We ran r2SCAN on Ca₃Zr₂SnN₆ (C2/m) and found that its elastic shear modulus is 115 GPa, its E-modulus is 281 GPa, its Poisson ratio (ν) is 0.22, its density is 5.28 g/cm^3, its modulus of hydrostatic compression is 167 GPa and its elastic anisotropy index Aᵁ is 0.06.
We ran r2SCAN on SrMg₂Ni₉ (R3̄m) and found that its elastic shear modulus is 62.9 GPa, its E-modulus is 163 GPa, its Poisson ratio (ν) is 0.29, its density is 6.85 g/cm^3, its modulus of hydrostatic compression is 130 GPa and its elastic anisotropy index Aᵁ is 0.22.
When LaPSe (Pnma) is calculated with r²SCAN+rVV10, the elastic shear modulus is 40.1 GPa, the E-modulus is 101 GPa, the Poisson ratio (ν) is 0.26, the density is 5.56 g/cm^3, the modulus of hydrostatic compression is 68.6 GPa and the elastic anisotropy index Aᵁ is 0.38.
When SrLuCuS₃ (Cmcm) is calculated with r2SCAN, the elastic shear modulus is 24.4 GPa, the E-modulus is 65.0 GPa, the Poisson ratio (ν) is 0.33, the density is 5.55 g/cm^3, the modulus of hydrostatic compression is 62.6 GPa and the elastic anisotropy index Aᵁ is 9.7.
We ran r2SCAN on Y6P5Te (C2/m) and found that its elastic shear modulus is 60.4 GPa, its E-modulus is 147 GPa, its Poisson ratio (ν) is 0.22, its density is 4.72 g/cm^3, its modulus of hydrostatic compression is 86.1 GPa and its elastic anisotropy index Aᵁ is 0.46.
When Sc₄Ag₂InAl (R3̄m) is calculated with r2SCAN, the elastic shear modulus is 39.1 GPa, the E-modulus is 101 GPa, the Poisson ratio (ν) is 0.30, the density is 5.41 g/cm^3, the modulus of hydrostatic compression is 82.8 GPa and the elastic anisotropy index Aᵁ is 1.5.
We ran r2SCAN on Ba₂Zn₃Al₅ (Ibam) and found that its elastic shear modulus is 37.9 GPa, its E-modulus is 92.1 GPa, its Poisson ratio (ν) is 0.22, its density is 4.44 g/cm^3, its modulus of hydrostatic compression is 54.1 GPa and its elastic anisotropy index Aᵁ is 0.58.
We ran r2SCAN on Pd₅Ga₃ (Cmmm) and found that its elastic shear modulus is 52.0 GPa, its E-modulus is 141 GPa, its Poisson ratio (ν) is 0.36, its density is 10.6 g/cm^3, its modulus of hydrostatic compression is 165 GPa and its elastic anisotropy index Aᵁ is 0.37.
We ran r2SCAN on double perovskite Sr₂InOsO₆ and found that its elastic shear modulus is 70.2 GPa, its E-modulus is 184 GPa, its Poisson ratio (ν) is 0.31, its density is 7.29 g/cm^3, its modulus of hydrostatic compression is 163 GPa and its elastic anisotropy index Aᵁ is 0.08.
We ran r2SCAN on Sc₆Co₁₆Si₇ (Fm3̄m) and found that its elastic shear modulus is 96.0 GPa, its E-modulus is 240 GPa, its Poisson ratio (ν) is 0.25, its density is 6.38 g/cm^3, its modulus of hydrostatic compression is 161 GPa and its elastic anisotropy index Aᵁ is 0.06.
We ran r2SCAN on SrMg₁₁Pt (C2/m) and found that its elastic shear modulus is 20.3 GPa, its E-modulus is 52.6 GPa, its Poisson ratio (ν) is 0.30, its density is 3.05 g/cm^3, its modulus of hydrostatic compression is 42.7 GPa and its elastic anisotropy index Aᵁ is 1.1.
We ran r2SCAN on Ba₃Sc₂(PO₄)₄ (P2₁/c) and found that its elastic shear modulus is 39.4 GPa, its E-modulus is 96.2 GPa, its Poisson ratio (ν) is 0.22, its density is 4.11 g/cm^3, its modulus of hydrostatic compression is 53.4 GPa and its elastic anisotropy index Aᵁ is 1.3.
We ran r²SCAN+rVV10 on BaYCuTe3 (P21/m) and found that its elastic shear modulus is 21.3 GPa, its E-modulus is 54.2 GPa, its Poisson ratio (ν) is 0.27, its density is 5.76 g/cm^3, its modulus of hydrostatic compression is 38.7 GPa and its elastic anisotropy index Aᵁ is 0.64.
We ran r2SCAN on Ba₂BiScO₆ (Fm3̄m) and found that its elastic shear modulus is 88.6 GPa, its E-modulus is 219 GPa, its Poisson ratio (ν) is 0.24, its density is 7.04 g/cm^3, its modulus of hydrostatic compression is 138 GPa and its elastic anisotropy index Aᵁ is 0.01.
When CoNi₇ (P6̄m2) is calculated with r2SCAN, the elastic shear modulus is 79.9 GPa, the E-modulus is 214 GPa, the Poisson ratio (ν) is 0.34, the density is 9.24 g/cm^3, the modulus of hydrostatic compression is 219 GPa and the elastic anisotropy index Aᵁ is 0.37.
When C₆H₁₆Cu₂F₄N₂O₆P₂ (P2₁/c) is calculated with r²SCAN+rVV10, the elastic shear modulus is 9.6 GPa, the E-modulus is 26.2 GPa, the Poisson ratio (ν) is 0.36, the density is 2.29 g/cm^3, the modulus of hydrostatic compression is 29.9 GPa and the elastic anisotropy index Aᵁ is 1.4.
We ran r2SCAN on MoAl₃ (C2/m) and found that its elastic shear modulus is 108 GPa, its E-modulus is 260 GPa, its Poisson ratio (ν) is 0.21, its density is 4.91 g/cm^3, its modulus of hydrostatic compression is 147 GPa and its elastic anisotropy index Aᵁ is 0.32.
When FeUO4 (Pca21) is calculated with r²SCAN+U, the elastic shear modulus is 54.1 GPa, the E-modulus is 142 GPa, the Poisson ratio (ν) is 0.32, the density is 7.76 g/cm^3, the modulus of hydrostatic compression is 128 GPa and the elastic anisotropy index Aᵁ is 0.80.
When BiAlV₂O₈ (P3̄m1) is calculated with r2SCAN, the elastic shear modulus is 39.6 GPa, the E-modulus is 107 GPa, the Poisson ratio (ν) is 0.35, the density is 4.85 g/cm^3, the modulus of hydrostatic compression is 118 GPa and the elastic anisotropy index Aᵁ is 0.54.
When Sc₂MgPd (P4/mmm) is calculated with r2SCAN, the elastic shear modulus is 33.7 GPa, the E-modulus is 86.9 GPa, the Poisson ratio (ν) is 0.29, the density is 4.47 g/cm^3, the modulus of hydrostatic compression is 65.4 GPa and the elastic anisotropy index Aᵁ is 1.1.
When ZnNiAlO₄ (C2/c) is calculated with r²SCAN+U, the elastic shear modulus is 87.7 GPa, the E-modulus is 230 GPa, the Poisson ratio (ν) is 0.31, the density is 5.30 g/cm^3, the modulus of hydrostatic compression is 199 GPa and the elastic anisotropy index Aᵁ is 0.77.
We ran r²SCAN+U on CrO(PO₄) (P1̄) and found that its elastic shear modulus is 36.3 GPa, its E-modulus is 88.2 GPa, its Poisson ratio (ν) is 0.21, its density is 3.27 g/cm^3, its modulus of hydrostatic compression is 39.0 GPa and its elastic anisotropy index Aᵁ is 3.1.
When Zn₂P₂S₆ (zinc phosphorus trisulfide) (R3̄) is calculated with r²SCAN+rVV10, the elastic shear modulus is 20.2 GPa, the E-modulus is 51.1 GPa, the Poisson ratio (ν) is 0.26, the density is 3.25 g/cm^3, the modulus of hydrostatic compression is 27.1 GPa and the elastic anisotropy index Aᵁ is 5.3. In the lab, Zn2P2S6 (monoclinic, C2/m) shows a density of 3.24 g/cm³ (calculated from lattice parameters, X-ray).
We ran r2SCAN on ScZr₃Al₈ (R3m) and found that its elastic shear modulus is 98.1 GPa, its E-modulus is 229 GPa, its Poisson ratio (ν) is 0.17, its density is 4.19 g/cm^3, its modulus of hydrostatic compression is 115 GPa and its elastic anisotropy index Aᵁ is 0.01.